* amorphous Si3N4 with 4.3 NH2 and 4.3 NH per nm², bis(ethylcyclopentadienyl)ruthenium adsorbed on a full inhibitor layer of methanesulfonic acid (bound by MeSO3H + NH2* → CH3SO3* + NH3; 3.4 per nm²), less one molecule per cell,, 1.16 nm² cell: transition-state theory on rev-vdW-DF2//r²SCAN+rVV10 (remark: not checked against measurements; one patch of a glass that a learned potential made; the slab has a lower form; with estimated vibrations) Ea(molecular desorption, 250 °C) in the Arrhenius rate law 0.67 eV, log10 of the first-order rate constant for molecular desorption in s⁻¹ at 150 °C 10.2, log10 of the first-order rate constant for molecular desorption in s⁻¹ at 250 °C 11.8, log10 of the first-order rate constant for molecular desorption in s⁻¹ at 350 °C 12.8
* a-SiO2 slab with 4.1 surface OH per nm², Mo(CO)6 adsorbed on a full inhibitor layer of pivalic acid (bound by tBuCOOH + OH* → C5H9O2* + H2O; 2.8 per nm²), less one molecule per cell,, 1.45 nm² cell: transition-state theory on ωB97M-V//r²SCAN+rVV10 (remark: not checked against measurements; one patch of a glass that a learned potential made; the slab has a lower form; with estimated vibrations) Ea(molecular desorption, 250 °C) in the Arrhenius rate law 0.61 eV, log10 of the first-order rate constant for molecular desorption in s⁻¹ at 150 °C 9.2, log10 of the first-order rate constant for molecular desorption in s⁻¹ at 250 °C 10.6, log10 of the first-order rate constant for molecular desorption in s⁻¹ at 350 °C 11.5